DFT results

- reaction 2 Ni(dmap)2(g) + 2 SiHCl3(g) → Ni2Si(s) + 4 CH3N(CH3)CH2C(CH3)O(g) + SiCl4(g) + 2 H2(g) + 2 HCl(g), dmap: 1-dimethylamino-2-propoxide: rev-vdW-DF2 (remark: this method missed its lab check, putting depositions too far uphill) electronic reaction energy 1.91 eV, reaction free energy with each gas at 1 bar (200 °C) -3.12 eV, reaction free energy with each gas at 1 bar (300 °C) -4.03 eV, reaction free energy with each gas at 1 bar (400 °C) -4.93 eV
- bare β-Mo2N(001): rev-vdW-DF2 d-band centre of top-layer Mo relative to the Fermi level -0.27 eV
- EtOH adsorbed on bare bixbyite In2O3(111), intact molecule, surface coverage 0.56 nm^-2: ωB97M-V//r²SCAN+rVV10 adsorption energy (negative if bound) -1.22 eV
- dissociative electron attachment to gas-phase VOCl<sub>3</sub> yielding O⁻ and VCl<sub>3</sub>: PBE0-D3(BJ)//ωB97X-D3(BJ) (remark: not checked against measurements) thermochemical threshold energy at 0 K 3.85 eV
- amorphous oxide with a metal composition of In:Ga:Zn = 2:1:2, O atom (neighbours Zn at 1.88 Å (which has 3 O), In at 2.06 Å (4 O), In at 2.13 Å (6 O); 2.95 Å from the defect) at an O vacancy (charge +1; the missing O was bonded to 1 In, 1 Ga and 1 Zn; nearest metals Zn at 1.8 Å, In at 1.9 Å, Ga at 2.4 Å, Zn at 3.0 Å and In at 3.3 Å): r2SCAN (remark: a learned potential made the glass; this form is never the stable one in HSE06) net s spin on the atom (in its PAW sphere) 0.007 electrons, net p spin on the atom (in its PAW sphere) 0.093 electrons
- step in which adsorbed MoHOF<sub>3</sub> and adsorbed H react to give adsorbed MoOF<sub>3</sub> and adsorbed H<sub>2</sub> on Mo(110): harmonic transition-state theory on RPBE//rev-vdW-DF2 (remark: only an estimate, as no saddle converged) log10 of the forward rate constant in s⁻¹ (200 °C, per site at unit coverages) 4.5, log10 of the forward rate constant in s⁻¹ (300 °C, per site at unit coverages) 6.2, log10 of the forward rate constant in s⁻¹ (400 °C, per site at unit coverages) 7.3, log10 of the backward rate constant in s⁻¹ (300 °C, per site at unit coverages) 5.7
- RuSi (space group Pm-3m), Ru interstitial (Ru<sub>i</sub>): RPBE (remark: not checked against measurements) effective formation energy (stoichiometric crystal at 300 °C) 7.44 eV
- wurtzite GaN (space group P63mc), Na on Ga's site: DD-RSH-CAM distance from the Na atom to its nearest neighbour, N (charge +1) 2.20 Å, displacement of the Na atom from the lattice site (charge +1) 0.03 Å, distance from the Na atom to its nearest neighbour, N (charge 0) 2.18 Å, displacement of the Na atom from the lattice site (charge 0) 0.06 Å, distance from the Na atom to its nearest neighbour, N (charge -1) 2.17 Å, displacement of the Na atom from the lattice site (charge -1) 0.04 Å